According to DFT (r2SCAN), monoclinic Cs₃Rh₂Se₄ (space group C2/c) has a formation energy of -0.85 eV/atom. At the hybrid DFT (HSE06) level, tetragonal ZnInGaP₄H₄ (space group I-4) shows a formation energy of -0.24 eV/atom. According to DFT (r2SCAN), cubic Mo₂Zn₃Ge (space group P4₁32) has a formation energy of 0.10 eV/atom. According to DFT (r2SCAN), rhombohedral GaGeSe (space group R-3m) has a formation energy of -0.46 eV/atom. According to r2SCAN+rVV10, orthorhombic MgCdZnTeO₆ (space group Pna2₁) has a formation energy of -1.74 eV/atom. According to DFT (r2SCAN), trigonal YAgF₄ (space group P3) has a formation energy of -3.39 eV/atom. According to DFT (r2SCAN), Mn2Fe7Si3 (space group Cmcm) has a formation energy of -0.17 eV/atom. According to r2SCAN+U, Cu3VO4 (space group Pnma) has a formation energy of -1.28 eV/atom.